Computed values

formula & space group & system & method & V/N [Å^3/atom] \\
\hline
MnRuNiAl & F-43m & - & PET-OMat-S (machine-learned potential) & 12.9 \\
WPd$_4$ & I4/mmm & - & HSE & 15.0 \\
ordered Zn$_{0.25}$Mg$_{0.75}$ & P-6m2 & - & HSE & 20.8 \\
CuCdGaSe$_3$ & Cm & - & HSE & 24.3 \\
TiTa$_4$Mo & C2/m & - & PET-OMat-S (machine-learned potential) & 17.6 \\
YScAl$_2$N$_4$ & C2/m & - & MACE-MPA-0 (machine-learned potential) & 10.8 \\
ordered SrBa$_{0.5}$Ca$_{0.5}$MgPAs & Cm & - & r²SCAN & 28.1 \\
ordered Ga$_{0.125}$Al$_{0.875}$N & Cmmm & under biaxial strain of -1% in the (001) plane & GGA-PBEsol & 8.3 \\
Cs2AgAuTe2 & P-6m2 & +0.5% uniaxial strain along [0001] & r²SCAN & 37.5 \\
Bi$_2$O$_2$Te & I4/mmm & uniaxially strained by +2% along [001] & PET-MAD-S 1.6 (machine-learned potential) & 20.6 \\
TaSi4C3Ge2 & Cm & - & GGA-PBEsol & 14.0 \\
PdZn$_7$ & Fm-3m & - & SG4 & 13.8 \\